First-principles data

| Crystal | System | Theory | Remark | Result |
|---|---|---|---|---|
| parallel bilayer of CdI2-type ZnBr2 on SnSe2 with its upper layer shifted 5/6 of the cell's long diagonal from AbC CaB stacking | lateral sites named A, B, C from below, anions in upper case, cations in lower case, layers strained to a common in-plane lattice, AbC AbC at 1/3 | r2SCAN+rVV10 | not checked against measurements | energy relative to AbC AbC stacking 39.82 meV per unit cell; interlayer spacing between the facing atomic planes 3.624 Å; electrostatic potential step (vacuum above minus below) 59.2 mV |
| parallel bilayer of CdI2-type ZnBr2 on PtSe2 in AbC CaB stacking | stacking notation starts at the bottom, capitals mark anions, common in-plane lattice imposed on the layers | rev-vdW-DF2 | not checked against measurements; sensitive to the choice of valence shells | energy relative to AbC AbC stacking 65.04 meV per unit cell; interlayer spacing between the facing atomic planes 3.796 Å |
| ZrSSe (S/Zr/Se, bottom to top) atop monolayer ZrSe2, AbC CaB stacking | stacking notation starts at the bottom, capitals mark anions, common in-plane lattice imposed on the layers | r2SCAN+rVV10 | not checked against measurements | energy relative to AbC AbC stacking 79.06 meV per unit cell; interlayer spacing between the facing atomic planes 3.627 Å; electrostatic potential step (vacuum above minus below) -80.7 mV |
| PtSSe (S/Pt/Se, bottom to top) atop monolayer PtS2, AbC CaB stacking | stacking notation starts at the bottom, capitals mark anions, common in-plane lattice imposed on the layers | rev-vdW-DF2 | not checked against measurements; sensitive to the choice of valence shells | energy relative to AbC AbC stacking 147.27 meV per unit cell; interlayer spacing between the facing atomic planes 3.598 Å |
| PtSSe (Se/Pt/S, bottom to top) atop monolayer ZrS2, AbC CaB stacking | stacking notation starts at the bottom, capitals mark anions, common in-plane lattice imposed on the layers | r2SCAN+rVV10 | not checked against measurements | energy relative to AbC AbC stacking 82.21 meV per unit cell; interlayer spacing between the facing atomic planes 3.680 Å; electrostatic potential step (vacuum above minus below) -591.3 mV |
| a bilayer of SnSSe (Se-Sn-S from the bottom) on HfSe2 midway between AbC AbC and AbC BcA stacking | sites lettered from the bottom, anions in capitals, strained to a common lattice | rev-vdW-DF2 | not checked against measurements; sensitive to the choice of valence shells | energy relative to AbC AbC stacking 23.12 meV per unit cell; interlayer spacing between the facing atomic planes 3.175 Å |